Calculated properties

Q: What does HSE06 on r2SCAN geometries give for an O atom (neighbours Ga at 1.85 Å (which has 4 O), Ga at 1.87 Å (3 O), Zn at 1.99 Å (4 O); 2.69 Å from the defect) at an O vacancy (charge +1; the missing O was bonded to 1 In, 1 Ga and 2 Zn; nearest metals Ga at 1.8 Å, In at 2.1 Å, Zn at 2.3 Å, Zn at 2.5 Å and In at 3.6 Å) in amorphous InGaZnO4 generated with a cooling rate of 270 K/ps (remark: a learned potential made the glass; this form is never the stable one in HSE06)?
A: The s-like net spin within the atom's PAW radius is 0.005 electrons and the p contribution to the atom's net spin in its projector augmented-wave (PAW) sphere is 0.037 electrons.

Q: What does r2SCAN+rVV10 give for the etch step (*Si)SiH3 + *Si-H → *Si-*Si + SiH4(g), where the two that stay were already bonded before the step (SiH4 leaving, with a neighbour's H; once the site has reacted with 2 H2) on Si(100)-(2×1), with one H on each dimer atom (1.18 nm² cell) (remark: this method missed its lab check on desorption)?
A: The reaction energy to the separated products is 1.80 eV.

Task: estimate the r2SCAN on r2SCAN+rVV10 geometries result for a C atom (in C8H13Pt; bonded to 3 H and C) of the adsorbed product of the step Pt(MeCp)Me3 → Pt(MeCp)Me2* + Me* on (2×2)-O_hcp/Ru(0001) at θ_O = 0.25 (coverage 0.99 per nm²) (remark: the product may have lower forms).
Answer: Bader charge on C in the ground state 0.13 e

Task: estimate the HSE06 hybrid DFT result for a native O interstitial neighboring an As substitutional on Si in alpha-quartz SiO2 (space group P3_221, trigonal) (in its lowest form at each charge) (remark: not checked against measurements).
Answer: transition level ε(0/+) measured from the VBM 2.27 eV, ∂(ε(+1/0) − E_VBM)/∂P 18 meV/GPa and pressure coefficient of the (+1/0) transition level relative to the conduction band, as depth below the CBM 87 meV/GPa

Q: What does r2SCAN meta-GGA give for a freestanding NW (wire axis ∥ [100], D = 1.09 nm) of NiSi (space group Pnma, orthorhombic) (40 atoms per repeat, as Ni20Si20, 300 K, current along the wire) (remark: not checked against measurements; partly reconstructed from the ideal cut)?
A: The ballistic Landauer conductance is 3.99 G₀, the specific ballistic conductance G_b/A is 0.332 ×10¹⁵ S/m², the ballistic G/A as a fraction of the bulk value is 0.513 and the conductivity ratio σ/σ_bulk assuming equal, constant relaxation times is 0.208.

Q: What does r2SCAN+rVV10 give for a top Hf atom (originally bonded to 5 O) carrying 1 tfac (the surface has 1 H on its O atoms; tfac = trifluoroacetylacetonate) on bare amorphous HfO2 surface (1.19 nm² cell) (remark: one patch of a glass that a learned potential made)?
A: The Bader charge of the Hf atom is 2.74 e, the total net charge on the ligands (Bader) is -0.73 e, the outward displacement of the Hf atom is 0.11 angstrom, the d_min(Hf–surface) is 2.05 angstrom and the remaining surface coordination of the Hf atom, ligands excluded is 5.